DFT results

According to PBEsol, Brᵢ diffusion in zinc-blende GaAs (path: the lowest for long-range travel, charge +1) (remark: the same calculation in r2SCAN missed its lab check) has a lowest principal component of the activation elastic dipole tensor, transition state minus the orientation average of the ground state (positive if the crystal expands) of -0.5 eV, a middle principal value of the elastic dipole difference between the transition state and the orientational average of the ground state, positive for expansion of 0.3 eV and a maximum eigenvalue of the elastic dipole difference P_saddle − ⟨Pgs⟩, with ⟨ ⟩ the average over orientations (positive = expansive) of 6.7 eV.
According to HSE06, Brᵢ diffusion in cubic BAs (F-43m) (path: the lowest for long-range travel, charge -1) (remark: a rival form or path lies close; not checked against measurements) has a lowest principal component of the activation elastic dipole tensor, transition state minus the orientation average of the ground state (positive if the crystal expands) of -14.6 eV, a middle principal value of the elastic dipole difference between the transition state and the orientational average of the ground state, positive for expansion of 6.0 eV and a maximum eigenvalue of the elastic dipole difference P_saddle − ⟨Pgs⟩, with ⟨ ⟩ the average over orientations (positive = expansive) of 7.5 eV.
According to HSE06, Feᵢ diffusion in cubic Y₂O₃ (path: the lowest for long-range travel, charge +3) (remark: the supercell may bias an open shell's anisotropy; not checked against measurements) has a lowest principal component of the activation elastic dipole tensor, transition state minus the orientation average of the ground state (positive if the crystal expands) of -9.9 eV, a middle principal value of the elastic dipole difference between the transition state and the orientational average of the ground state, positive for expansion of 0.4 eV and a maximum eigenvalue of the elastic dipole difference P_saddle − ⟨Pgs⟩, with ⟨ ⟩ the average over orientations (positive = expansive) of 3.0 eV.